Calculated properties

Compound, System, Functional, Remark, Result
"H interstitial (H_i) near the interface, o-Hf0.5Zr0.5O2(100) on a-SiO2", "1.8 Å into the amorphous SiO2 from interface 1, bonded to 1 O at charge +1, bonded to 1 Si at charge -1", r²SCAN, "one site in one model; a metastable level in HSE06; the H stays a proton, with its electrons on the stack's own atoms; the same calculation in HSE06 missed its lab check", thermodynamic transition level (+1/0) with respect to the valence band maximum of orthorhombic Hf0.5Zr0.5O2 4.25 eV; thermodynamic transition level (0/-1) with respect to the valence band maximum of orthorhombic Hf0.5Zr0.5O2 1.43 eV
"O interstitial (O_i) near the interface, o-Hf0.5Zr0.5O2(100) on a-Al2O3", "0.6 Å into the orthorhombic Hf0.5Zr0.5O2 from interface 1, bonded to 1 Al + 1 Hf + 1 O + 1 Zr at charge +2, bonded to 1 Al + 1 Hf + 1 Zr at charge -2", r²SCAN, one site in one model; the defect moves or rebonds away from this site; the same calculation in HSE06 missed its lab check, thermodynamic transition level (+2/0) with respect to the valence band maximum of orthorhombic Hf0.5Zr0.5O2 0.51 eV; thermodynamic transition level (0/-2) with respect to the valence band maximum of orthorhombic Hf0.5Zr0.5O2 1.59 eV